## BaW2O6 (C2/m), at 600 K
r2SCAN+U results
frequency at which the normalised accumulated lattice thermal conductivity reaches 50%: 52 cm-1
frequency at which the normalised accumulated lattice thermal conductivity reaches 90%: 312 cm-1